When ScInN2 [R-3m] is calculated with vdW-DF-cx, the conduction-band effective mass is 0.41 m_0.
We ran PBEsol+DMFT on Co4N [Pm-3m] (+2.4% biaxial strain in the (001) plane, other dimensions held) and found that its largest paramagnetic-state d-shell local moment at long times is 1.808 Bohr magnetons and its maximum instantaneous local moment of a d shell is 1.949 Bohr magnetons.
We ran DFT (r2SCAN) on cubic antiperovskite Mg₃NSb (under an applied pressure of 4 GPa) (remark: without LO-TO splitting) and found that its top zone-centre optical mode is 503 cm⁻¹.
We ran HSE06+D3 on monoclinic In₂TeS₄ [C2/m] and found that its lowest optical phonon frequency at Γ (imaginary shown as negative) is -107.6 cm⁻¹.